First-principles data

Within PBEsol, the trigonal W2RuNi2Si4 (11-20) surface in P3m1, No. 156 (3.9-Å-thick slab) is found to have a specific surface energy of 1.99 J m-2.
the trigonal RaAs2O6 (10-11) surface in P-31m, No. 162 (3.5-Å-thick slab) was studied in r²SCAN+rVV10, where its specific surface energy equals 0.49 J m-2.
The (11-20) surface of SrMnTeO6 in P312 (5.1 Å film) was studied in HSE12 (remark: doubtful: it includes the strain energy of another functional's geometry), where its specific surface energy equals 1.15 J m-2.
Within r2SCAN, the orthorhombic Fe2NiB (010) surface in Pnma, No. 62 (9.8-Å-thick slab) (remark: doubtful: it includes the strain energy of another functional's geometry) is found to have a specific surface energy of 2.57 J m-2.
the monoclinic Y5TeSe5 (010) surface in C2/m, No. 12 (8.6-Å-thick slab) was studied in HSE06 (remark: doubtful: it includes the strain energy of another functional's geometry), where its specific surface energy equals 0.39 J m-2.
Within MACE-MPA-0 (machine-learned potential), the monoclinic SrOsO3 (001) surface in C2/m, No. 12 (8.2-Å-thick slab) is found to have a specific surface energy of 1.10 J m-2.
the hexagonal NiWP2 (10-10) surface in P63/mmc, No. 194 (11.5-Å-thick slab) was studied in LDA (remark: doubtful: it includes the strain energy of another functional's geometry), where its specific surface energy equals 2.22 J m-2.
Within EAM (force field), the (110) surface of MoCo2Al in Fm-3m (8.2 Å film) is found to have a specific surface energy of 1.59 J m-2.
Within PBEsol, the trigonal ordered In0.5Al0.5As (11-20) surface in P3m1, No. 156 (12.4-Å-thick slab) is found to have a specific surface energy of 0.56 J m-2.
Within HSE06, the (10-10) surface of KNa2 in P63/mmc (12.7 Å film) (remark: doubtful: it includes the strain energy of another functional's geometry) is found to have a specific surface energy of 0.16 J m-2.
Within r2SCAN, the monoclinic Ba3Pd3Cu (001) surface in C2/m, No. 12 (14.9-Å-thick slab) is found to have a specific surface energy of 0.60 J m-2.
Within HSE06, the Rh2O3(II)-type Ga2O3 (100) surface (11.0-Å-thick slab) is found to have a specific surface energy of 1.20 J m-2.
Within PBEsol, the orthorhombic Sc6NiZn5 (010) surface in Cmmm, No. 65 (13.9-Å-thick slab) is found to have a specific surface energy of 1.44 J m-2.
the orthorhombic HfNb2IrO8 (010) surface in Cmmm, No. 65 (10.2-Å-thick slab) was studied in HSE06 (remark: doubtful: it includes the strain energy of another functional's geometry), where its specific surface energy equals 0.69 J m-2.
Within bond-order (force field), the tetragonal ordered Cd0.6Zn0.4Te (100) surface in I-4m2, No. 119 (8.9-Å-thick slab) is found to have a specific surface energy of 0.63 J m-2.
Within PBEsol, the (10-10) surface of YIrBi in P-62m (19.7 Å film) is found to have a specific surface energy of 1.12 J m-2.
the cubic TaRuCoGa (110) surface in F-43m, No. 216 (8.5-Å-thick slab) was studied in HSE06 (remark: doubtful: it includes the strain energy of another functional's geometry), where its specific surface energy equals 2.49 J m-2.
the cubic Cr2Al3 (001) surface in P4132, No. 213 (12.9-Å-thick slab) was studied in PET-OMat-S (machine-learned potential), where its specific surface energy equals 1.75 J m-2.
Within PET-OMat-S (machine-learned potential), the orthorhombic Mo6Ag (010) surface in Fmmm, No. 69 (6.6-Å-thick slab) is found to have a specific surface energy of 2.37 J m-2.
the monoclinic ZrAg5 (110) surface in C2/m, No. 12 (11.0-Å-thick slab) was studied in PBEsol, where its specific surface energy equals 1.48 J m-2.
the tetragonal HfRuNiSi2 (100) surface in I-4m2, No. 119 (7.6-Å-thick slab) was studied in r²SCAN+rVV10 (remark: doubtful: it includes the strain energy of another functional's geometry), where its specific surface energy equals 2.74 J m-2.
Within PBEsol, the (010) surface of WSi2C3 in Imm2 (19.1 Å film) is found to have a specific surface energy of 1.46 J m-2.
Within r²SCAN+SOC, the (110) surface of YPdAuIn in F-43m (4.8 Å film) (remark: doubtful: it includes the strain energy of another functional's geometry) is found to have a specific surface energy of 1.01 J m-2.
Within PBEsol, the orthorhombic TiTaMo2 (001) surface in Cmcm, No. 63 (6.7-Å-thick slab) is found to have a specific surface energy of 2.67 J m-2.
The (100) surface of BaGaAlTe4 in P4/nbm (8.4 Å film) was studied in r²SCAN+D4 (remark: doubtful: it includes the strain energy of another functional's geometry), where its specific surface energy equals 0.30 J m-2.
the tetragonal GdFe2B2 (101) surface in I4/mmm, No. 139 (6.7-Å-thick slab) was studied in r2SCAN, where its specific surface energy equals 2.01 J m-2.
the rhombohedral ordered Mg0.8Cd0.2Te (11-20) surface in R3m, No. 160 (6.8-Å-thick slab) was studied in SCAN (remark: doubtful: it includes the strain energy of another functional's geometry), where its specific surface energy equals 0.39 J m-2.
Within optPBE-vdW, the tetragonal ScRhCoSi2 (100) surface in I-4m2, No. 119 (5.8-Å-thick slab) (remark: doubtful: it includes the strain energy of another functional's geometry) is found to have a specific surface energy of 2.13 J m-2.
the monoclinic Cs2NaVO4 (010) surface in P21/m, No. 11 (9.2-Å-thick slab) was studied in vdW-DF-cx (remark: doubtful: it includes the strain energy of another functional's geometry), where its specific surface energy equals 0.55 J m-2.
Within PBEsol, the tetragonal NiCu4 (101) surface in I4/mmm, No. 139 (7.4-Å-thick slab) is found to have a specific surface energy of 2.14 J m-2.
Within LDA, the orthorhombic LaYNiCu (010) surface in Amm2, No. 38 (11.3-Å-thick slab) (remark: doubtful: it includes the strain energy of another functional's geometry) is found to have a specific surface energy of 1.29 J m-2.
the tetragonal Ti2NbIn (110) surface in P4/mmm, No. 123 (4.7-Å-thick slab) was studied in MACE-MPA-0 (machine-learned potential), where its specific surface energy equals 1.51 J m-2.